DFT results

crystal; case; method; remark; result
C on O's site near the interface of amorphous Al2O3 on β-Ga2O3(-201); distance into β-Ga2O3 from interface 1: 3.4 Å; HISS; "one site in one model; the same calculation in HSE06 missed its lab check"; "ε(+2/+1) − E_VBM(β-Ga2O3) 3.54 eV; ε(+1/-1) − E_VBM(β-Ga2O3) 3.67 eV; ε(-1/-2) − E_VBM(β-Ga2O3) 4.99 eV"
Sn on Ga's site with added H near the interface of amorphous SiO2 on β-Ga2O3(-201); distance into β-Ga2O3 from interface 1: 2.6 Å; HISS; "one site in one model; a metastable level in HSE06; its depth differs with its charge; the same calculation in HSE06 missed its lab check"; ε(+2/+1) − E_VBM(β-Ga2O3) 4.38 eV